Computed values

r²SCAN predicts that Cr5Ge3 [I4/mcm] (ISPIN = 1) has a ρ_calc of 7.98 g/cc, a cohesion energy of 3.42 eV atom⁻¹ and a total density of states (TDOS) at EF of 0.872 per eV per atom.
vdW-DF-cx predicts that RhTeCl [Pmmn] has a ρ_calc of 6.35 g/cc, an E_hull (compound itself excluded from the hull) of 30 meV per atom and a total density of states (TDOS) at EF of 0.21 per eV per atom.
r²SCAN+D4 predicts that gamma-CuBr [F-43m] has a ρ_calc of 5.35 g/cc. In experiments on it, the density is 5.26 g/cm³ (sphalerite, shock-synthesized, metastable contracted cell).
r²SCAN predicts that Zr3Pt2P4 [P-3m1] has a ρ_calc of 8.15 g/cc, a cohesion energy of 5.81 eV atom⁻¹ and a total density of states (TDOS) at EF of 0.418 per eV per atom.
r²SCAN gives ThIrSi3 [I4mm] a ρ_calc of 9.54 g/cc, an E_hull (compound itself excluded from the hull) of -13 meV per atom, a cohesion energy of 6.26 eV atom⁻¹ and a total density of states (TDOS) at EF of 0.35 per eV per atom.
r²SCAN gives D022 HfAl3 [I4/mmm] a ρ_calc of 6.33 g/cc, an E_hull (compound itself excluded from the hull) of 14 meV per atom, a cohesion energy of 4.71 eV atom⁻¹ and a total density of states (TDOS) at EF of 0.29 per eV per atom.
r²SCAN+rVV10 gives Pb2ZnTeO6 [Fm-3m] a ρ_calc of 9.22 g/cc, an E_hull (compound itself excluded from the hull) of 26 meV per atom and a cohesion energy of 4.11 eV atom⁻¹.
r²SCAN gives NiGeSb [P2_1/c] a ρ_calc of 7.78 g/cc, an E_hull (compound itself excluded from the hull) of 49 meV per atom, a cohesion energy of 3.83 eV atom⁻¹ and a total density of states (TDOS) at EF of 0.19 per eV per atom.
r²SCAN predicts that AcIr2As [P6222] has a ρ_calc of 13.70 g/cc, an E_hull (compound itself excluded from the hull) of 83 meV per atom, a cohesion energy of 5.97 eV atom⁻¹ and a total density of states (TDOS) at EF of 0.32 per eV per atom.
r²SCAN+rVV10 gives ZrAsTe [Immm] a ρ_calc of 7.15 g/cc, an E_hull (compound itself excluded from the hull) of -11 meV per atom, a cohesion energy of 4.88 eV atom⁻¹ and a total density of states (TDOS) at EF of 0.09 per eV per atom.
r²SCAN predicts that Lu5Pd4 [I4/mmm] has a ρ_calc of 11.32 g/cc, an E_hull (compound itself excluded from the hull) of 32 meV per atom, a cohesion energy of 5.05 eV atom⁻¹ and a total density of states (TDOS) at EF of 0.66 per eV per atom.
r²SCAN+rVV10 gives La2TiSeS4 [Pnma] a ρ_calc of 5.13 g/cc and a cohesion energy of 5.65 eV atom⁻¹.
r²SCAN predicts that TlCu3Se2 [R3m] has a ρ_calc of 7.46 g/cc, an E_hull (compound itself excluded from the hull) of 80 meV per atom and a cohesion energy of 3.32 eV atom⁻¹.
r²SCAN+rVV10 predicts that RbSi3P3 [Cmc2_1] has a ρ_calc of 2.56 g/cc and a cohesion energy of 4.06 eV atom⁻¹.
r²SCAN predicts that cubic CaHfF6 has a ρ_calc of 3.59 g/cc, an E_hull (compound itself excluded from the hull) of 26 meV per atom and a cohesion energy of 5.85 eV atom⁻¹.
r²SCAN gives cubic SrVO3 a ρ_calc of 5.47 g/cc, a cohesion energy of 6.04 eV atom⁻¹ and a total density of states (TDOS) at EF of 0.273 per eV per atom.